{"compound": "zirconium iron germanide ZrFeGe2", "space_group": "P4/nmm, tetragonal", "method": "r²SCAN + SOC", "Fe orbital magnetic moment (spin quantization axis along c) [μ_B]": 0.062, "orbital magnetic moment of zirconium with spins along the a axis [μ_B]": 0.008, "orbital magnetic moment of iron with spins along the a axis [μ_B]": 0.070}
{"compound": "Ir3La8STe4", "space_group": "R-3m, rhombohedral", "system": "193Ir Mössbauer spectrum", "method": "r²SCAN+rVV10", "iridium quadrupole splitting Δ [mm/s]": -1.36, "Ir-site Vzz [×10²¹ V/m²]": -8.77, "quadrupole asymmetry parameter for iridium": 0.14}
{"compound": "AgBS2", "space_group": "R3c, rhombohedral", "system": "300 K", "method": "r2SCAN", "phonon frequency at 50% of cumulative κ_lat (grain size 100 nm) [cm⁻¹]": 28}
{"compound": "rubidium potassium gold phosphide Rb2K3AuP2", "space_group": "P6_3/mmc, hexagonal", "method": "r²SCAN+rVV10", "abs(CQ) for Au [MHz]": 834, "highest nuclear quadrupole resonance frequency of gold [MHz]": 417}
{"compound": "ordered In1.5Ga0.5O3", "space_group": "R-3, rhombohedral", "system": "Ga-on-In antisite, under the most favorable growth conditions for the defect", "method": "r²SCAN with HSE06 band edges", "defect formation energy of the +1 charge state for EF at the valence band edge [eV]": -0.16, "defect formation energy of the 0 charge state for EF at the valence band edge [eV]": 0.57}
{"compound": "Cu2GeMgTe4", "space_group": "I-42m, tetragonal", "system": "Ge-on-Mg antisite", "method": "HSE06", "remark": "further charges may be stable", "transition level ε(+1/0) measured from the VBM [eV]": 0.25, "transition level ε(+1/0) measured down from the CBM [eV]": 0.63}
{"compound": "BaO17Si5Y4", "space_group": "P2_1/m, monoclinic", "system": "Ba-on-Y antisite, Wyckoff 4f, x = 0.35, y = 0.66, z = 0.02, most favourable chemical potentials for this defect", "method": "r²SCAN with HSE06 band edges", "remark": "further charges may be stable", "defect formation energy of the 0 charge state for EF at the valence band edge [eV]": 2.43, "defect formation energy of the -1 charge state for EF at the valence band edge [eV]": 4.17}
{"compound": "vanadium platinum carbide V3PtC", "space_group": "R-3m, rhombohedral", "method": "r2SCAN", "bare Drude plasma energy [eV]": 2.27, "minimum unscreened plasma energy over polarizations [eV]": 2.21, "energy of the lowest plasmon mode [eV]": 11.07, "solar absorptance at zero transmittance [%]": 42, "light transmittance τv of a 10 nm layer [%]": 20, "average interband contribution to Im(ε) in the 800–2500 nm range": 46}
{"compound": "calcium aluminum oxide CaAl2O4", "space_group": "P2_1, monoclinic", "method": "r2SCAN", "refractive index for light polarized at θ = 22° from z and φ = 180° from x": 1.663, "refractive index for light polarized at θ = 68° from z and φ = 0° from x": 1.677}
{"compound": "FeNiRh4In2 intermetallic", "space_group": "P4/mmm, tetragonal", "method": "r2SCAN", "N_3d(EF) of Fe in states/(eV·Fe atom)": 0.20, "N_3d(EF) of Ni in states/(eV·Ni atom)": 0.43, "N_4d(EF) of Rh in states/(eV·Rh atom)": 0.24, "N_5s(EF) of In in states/(eV·In atom)": 0.019, "N_5p(EF) of In in states/(eV·In atom)": 0.10}
{"compound": "As2AuSb", "space_group": "C2/m, monoclinic", "system": "197Au Mössbauer spectrum", "method": "r2SCAN", "gold quadrupole splitting Δ [mm/s]": 1.58, "Au-site Vzz [×10²¹ V/m²]": 13.9, "quadrupole asymmetry parameter for gold": 0.68}
{"compound": "Ir2LaPtY2Zn3", "space_group": "Amm2, orthorhombic", "system": "193Ir Mössbauer spectrum", "method": "r2SCAN", "iridium quadrupole splitting Δ [mm/s]": 3.63, "Ir-site Vzz [×10²¹ V/m²]": 22.6, "quadrupole asymmetry parameter for iridium": 0.49}
{"compound": "Ti0.8La0.2O1.9/GaN", "method": "r2SCAN", "remark": "a learned potential made the glass", "insulator mass density ρ [g cm⁻³]": 4.025, "optical permittivity of the dielectric": 4.558}
{"compound": "La2(C3H2O6)3·6H2O", "space_group": "R32, rhombohedral", "method": "r²SCAN+rVV10", "√⟨u²⟩ per Cartesian component for La at 0 K [Å]": 0.036, "√⟨u²⟩ per Cartesian component for H at 0 K [Å]": 0.138, "√⟨u²⟩ per Cartesian component for C at 0 K [Å]": 0.056, "√⟨u²⟩ per Cartesian component for O at 0 K [Å]": 0.073}
{"compound": "Br3PSr3", "space_group": "I4_132, cubic", "system": "300 K", "method": "r²SCAN+rVV10", "κL [W m⁻¹ K⁻¹]": 1.5, "lattice thermal conductivity at a grain size of 100 nm [W m⁻¹ K⁻¹]": 1.0, "lattice contribution to the thermal diffusivity [mm²/s]": 1.3, "Γ_4ph as a percentage of Γ_total for heat-carrying phonons": 10, "coherence contribution to lattice thermal conductivity in percent": 13}
{"compound": "Bi2MnPdO6", "space_group": "R3", "method": "r²SCAN + SOC", "magnetocrystalline anisotropy K [MJ/m³]": 0.10, "MCA energy [meV per magnetic atom]": 0.082}